1. amorphous Si3N4 with 4.3 NH2 and 4.3 NH per nm², reaction N-H* + Hf(NMe2)4 → N-Hf(NMe2)3* + HNMe2 (Hf(NMe2)4 = tetrakis(dimethylamido)hafnium) at a full inhibitor layer of 2,2,6,6-tetramethyl-3,5-heptanedione (enol) (bound by Hthd + NH2* → C11H19O2* + NH3; 1.7 per nm²), 1.16 nm² cell, gas at 10 Pa: transition-state theory on rev-vdW-DF2//r2SCAN+rVV10 (remark: not checked against measurements; from a constrained structure, not a true saddle; its edge-sharing tetrahedra may be unusually reactive; one patch of a glass that a learned potential made; the slab has a lower form; with estimated vibrations) Arrhenius activation energy of the reaction from the adsorbed state at 250 °C 6.35 eV, log10 of the rate constant from the adsorbed state in s⁻¹ at 250 °C -52.6, log10 of the reactive sticking coefficient at 250 °C -67.1
2. H_i in amorphous InGaZnO4 with a low mass density of 5.24 g/cm³, charge +1, as a hydroxyl whose O is bonded to Zn at 2.03 Å, Zn at 2.11 Å, Zn at 2.12 Å, with the next O 2.15 Å from H: r2SCAN meta-GGA (remark: a learned potential made the glass; this method's wavenumbers just missed their lab check) calculated harmonic O-H stretch frequency 3626 cm-1, r(O–H) 0.971 angstrom, Bader charge of the hydrogen atom 0.58 e
3. isolated Zn⁰–Pt⁰ atom pair, lowest electronic state found, classical scattering by the repulsive part of the potential, by centre-of-mass energy: scalar-relativistic ωB97M-V (remark: not checked against measurements) σMT(E = 100 eV) 4.54 Å², σMT(E = 300 eV) 2.92 Å², σMT(E = 1000 eV) 1.66 Å², σMT(E = 3000 eV) 0.938 Å²
4. 2H-WSe2 [P63/mmc], Pt on W's site: DD-RSH-CAM (remark: spin-orbit coupling matters here, and is left out; not converged with the cell's size; less sure for a partly filled d or f shell) donor level (0/+) above Ev 0.26 eV, donor level (0/+) below Ec 1.24 eV
5. transition state of the gas-phase ligand metathesis of MoF6 with BH3 yielding MoHF5 and BH2F, singlet path: ωB97X-D3(BJ) length of the forming B–F bond 1.90 angstrom, forming-bond B-F Mayer BO 0.23
6. Al(acac)I2 adsorbed on Al-terminated θ-CuAl2(001), acac: acetylacetonate: optB88-vdW//rev-vdW-DF2 (remark: the same calculation in rev-vdW-DF2 missed its lab check on binding energies; an adsorbate has partly split) harmonic free energy of adsorption at 10 Pa and 200 °C -0.91 eV, harmonic free energy of adsorption at 10 Pa and 300 °C -0.58 eV, harmonic free energy of adsorption at 10 Pa and 400 °C -0.26 eV
7. the aqueous cleavage of the Si-Si bond of SiH(OSiH3)(SiH3)-SiH3 (a cluster model of silicon's native oxide) by OH⁻, 3 further explicit waters, etchant at 1 mol/L, associative path: LC-ωPBE-D3(BJ)/SMD//B3LYP-D4 (remark: this method missed its lab check; the change with temperature is unreliable; rough, as its top isn't a saddle) common logarithm of the transition-state theory (TST) rate per bond per second in 1 molar etchant at 80 °C 5.6
8. 4H-SiC [P63mc], interstitial O next to interstitial O, 4H polytype, charge 0, on the C site with 4 Si at 1.88 to 1.90 Å, atom: O with 1 C at 1.42 Å and 2 Si at 1.69 to 1.90 Å, part of the defect: r2SCAN ΔSCF (remark: such values missed their lab check) O 1s core-level shift with respect to O_C in the +2 charge state -1.18 eV, initial-state component of the O 1s XPS chemical shift, referenced to oxygen substituting for carbon in the +2 charge state -2.03 eV, final-state contribution to the O 1s core-level shift relative to O on the C site in charge state +2 0.85 eV
9. CH3OH* dissociation to CH3O* and H* on the PhEt-covered Mo(110) surface (1.7 PhEt/nm²), 1.75 nm² cell, PhEt: ethylbenzene: rev-vdW-DF2 (remark: not checked against measurements; the search may have missed a lower arrangement of the layer) ΔE of reaction with adsorbates at infinite separation -1.58 eV
10. Si(100)-(2×1), with one Cl on each dimer atom, surface Si atom (bonded to Cl and 2 Si, and to C of the adsorbate; 1.7 Å below the adsorbate-free surface's top heavy atom) beside reacted acetone (inserted into a surface Si-Si bond), coverage 0.85 per nm²: r2SCAN ΔSCF on r2SCAN+rVV10 geometries (remark: other products may be lower) Si 2p3/2 binding energy (referenced to the vacuum level of the adsorbate-free surface, calibrated to one measured line) 105.88 eV, ΔBE(Si 2p3/2) vs. the substrate peak 0.96 eV, initial-state contribution to the Si 2p3/2 core-level shift relative to the substrate peak 0.55 eV, Si 2p3/2 XPS shift due to final-state effects, measured from the substrate's own peak 0.41 eV
11. adsorbate-free Rh(111), O atom (bonded to C, and to Rh of the surface) of intact adsorbed EtCOOH, coverage 1.01 per nm²: RPBE ΔSCF on r2SCAN+rVV10 geometries (remark: not checked against measurements) core-level O 1s binding-energy shift (relative to O bonded to C in gaseous EtCOOH, after adding the adsorbate-free surface's work function) -0.92 eV
12. Cl(ads) as an atomic adsorbate on Si-terminated Mo3Si(110): optB88-vdW//rev-vdW-DF2 (remark: the same calculation in rev-vdW-DF2 missed its lab check on binding energies) harmonic free energy of adsorption at 10 Pa and 200 °C -2.33 eV, harmonic free energy of adsorption at 10 Pa and 300 °C -2.12 eV, harmonic free energy of adsorption at 10 Pa and 400 °C -1.92 eV